Computed values

r²SCAN+rVV10 predicts that the potassium antimonide KSb2 in C2/m, #12 has a mean phonon frequency (K) of 98 cm-1 and a mean phonon frequency (Sb) of 98 cm-1. r²SCAN+U predicts that Fe3BO6 in Pnma has a mean phonon frequency (Fe) of 252 cm-1, a mean phonon frequency (B) of 790 cm-1 and a mean phonon frequency (O) of 488 cm-1. r²SCAN+U gives the calcium tungsten oxide CaW2O6 in C2/m, #12 a mean phonon frequency (Ca) of 192 cm-1, a mean phonon frequency (W) of 176 cm-1 and a mean phonon frequency (O) of 461 cm-1. r2SCAN predicts that TbCuS2 in P21/c has a mean phonon frequency (Tb) of 104 cm-1, a mean phonon frequency (Cu) of 119 cm-1 and a mean phonon frequency (S) of 248 cm-1. r2SCAN gives YP5 in P21/m a mean phonon frequency (Y) of 143 cm-1 and a mean phonon frequency (P) of 302 cm-1. r²SCAN+rVV10 gives C6H8KN5O2 in C2/c, #15 a mean phonon frequency (K) of 129 cm-1, a mean phonon frequency (C) of 873 cm-1, a mean phonon frequency (O) of 351 cm-1, a mean phonon frequency (N) of 700 cm-1 and a mean phonon frequency (H) of 1677 cm-1. r²SCAN+U+rVV10 gives CoB2F8 in C2/c, #15 a mean phonon frequency (Co) of 197 cm-1, a mean phonon frequency (B) of 893 cm-1 and a mean phonon frequency (F) of 373 cm-1. r2SCAN gives MgAs2O6 in P63/mcm a mean phonon frequency (Mg) of 231 cm-1, a mean phonon frequency (As) of 328 cm-1 and a mean phonon frequency (O) of 527 cm-1. r2SCAN gives the potassium aluminum fluoride K2AlF5 in P4/mmm, #123 a mean phonon frequency (K) of 121 cm-1, a mean phonon frequency (Al) of 470 cm-1 and a mean phonon frequency (F) of 301 cm-1. r2SCAN gives the strontium rhodium fluoride SrRhF6 in P-1, #2 a mean phonon frequency (Sr) of 103 cm-1, a mean phonon frequency (Rh) of 281 cm-1 and a mean phonon frequency (F) of 315 cm-1. r²SCAN+rVV10 gives xilingolite (Bi2Pb3S6) a mean phonon frequency (Pb) of 60 cm-1, a mean phonon frequency (Bi) of 76 cm-1 and a mean phonon frequency (S) of 185 cm-1. r²SCAN+rVV10 gives the rubidium sulfide RbS3 in P-1, #2 a mean phonon frequency (Rb) of 70 cm-1 and a mean phonon frequency (S) of 223 cm-1.